Computed values

## aqueous cleavage of the Si-B bond of Si(OH)3-BH3⁻ (a cluster model of boron-doped silicon) by F⁻, adduct-free direct alternative to the lowest reaction path identified, at 1 M etchant with 3 more explicit waters
r2SCAN-D4/SMD//B3LYP-D4 results
remark: this method missed its lab check; continuum solvation is poor at so high a charge
Gibbs free energy of activation ΔG‡ at 25 °C for the greatest climb from the reactants or any previously reached minimum: 126.4 kJ/mol

## the aqueous cleavage of the Si-O bond of Si(OH)2F-OSiH3 (a cluster model of SiO2) by F⁻, 4 further explicit waters, etchant at 1 mol/L, associative path
LC-ωPBE-D3(BJ)/SMD//B3LYP-D4 results
remark: this method missed its lab check
Gibbs free energy of activation ΔG‡ at 25 °C for the greatest climb from the reactants or any previously reached minimum: 68.9 kJ/mol
log10 k (Eyring, per bond, k in s⁻¹, 25 °C, 1 M etchant): 0.7

## Si-H bond oxidation by H2O2 together with HF in water, with the Si(OSiH3)(SiH3)2-H cluster representing silicon's native oxide, +3 explicit H2O, [preassociated etchant] = 1 M, stepwise oxidation
ωB97M-V/SMD//B3LYP-D4 results
remark: this method missed its lab check
Gibbs free energy of activation ΔG‡ at 25 °C for the greatest climb from the reactants or any previously reached minimum: 115.1 kJ/mol
log10 of the Eyring rate constant per bond (s⁻¹) at 25 °C and 1 M preassociated etchant: -7.4

## Si–N bond cleavage in the silicon nitride cluster model Si(NH2)F2-NHSiH3 by F⁻ with NH4⁺ in aqueous solution, 3 additional explicit water molecules, 1 M preassociated etchant, associative pathway
ωB97M-V/SMD//B3LYP-D4 results
remark: this method missed its lab check; probably overstates the barrier, as another protonated group would leave first; ωB97M-V's Si-N barriers are far below those from measured etch rates
Gibbs free energy of activation ΔG‡ at 25 °C for the greatest climb from the reactants or any previously reached minimum: 28.3 kJ/mol
log10 of the Eyring rate constant per bond (s⁻¹) at 25 °C and 1 M preassociated etchant: 7.8

## the aqueous cleavage of the Si-Si bond of SiH3-SiH3 (a cluster model of silicon) by F⁻, 4 further explicit waters, etchant at 1 mol/L, associative path
PBE0-D3(BJ)/SMD//B3LYP-D4 results
remark: this method missed its lab check; rough, as its top isn't a saddle
Gibbs free energy of activation ΔG‡ at 25 °C for the greatest climb from the reactants or any previously reached minimum: 92.0 kJ/mol
log10 k (Eyring, per bond, k in s⁻¹, 25 °C, 1 M etchant): -3.3

## the aqueous cleavage of the Si-Si bond of SiH2-Si on an edge of a ten-atom cage cut from silicon and capped with H, as on a (100) face (a cluster model of silicon) by acid hydrolysis with H3O⁺, 3 further explicit waters, etchant at 1 mol/L, direct path with no adduct
LC-ωPBE-D3(BJ)/SMD//B3LYP-D4 results
remark: this method missed its lab check; probably too high, as the hydronium must stay beside the bond
Gibbs free energy of activation ΔG‡ at 25 °C for the greatest climb from the reactants or any previously reached minimum: 181.8 kJ/mol
log10 k (Eyring, per bond, k in s⁻¹, 25 °C, 1 M etchant): -19.1

## the aqueous oxidation of the Si-Si bond of SiH(SiH3)2-SiH3 (a cluster model of silicon) by H2O2, 1 further explicit water, etchant at 1 mol/L, multistep oxidation
ωB97M-V/C-PCM//B3LYP-D4 results
remark: this method missed its lab check
Gibbs free energy of activation ΔG‡ at 25 °C for the greatest climb from the reactants or any previously reached minimum: 151.2 kJ/mol
log10 k (Eyring, per bond, k in s⁻¹, 25 °C, 1 M etchant): -13.7

## reaction of SiH2(OH)-SiH3 with H2O2/HCl in water (Si-Si bond oxidation, silicon cluster model), +3 explicit H2O, [preassociated etchant] = 1 M, stepwise oxidation
ωB97M-V/C-PCM//B3LYP-D4 results
remark: this method missed its lab check
Gibbs free energy of activation ΔG‡ at 25 °C for the greatest climb from the reactants or any previously reached minimum: 91.2 kJ/mol
log10 of the Eyring rate constant per bond (s⁻¹) at 25 °C and 1 M preassociated etchant: -3.2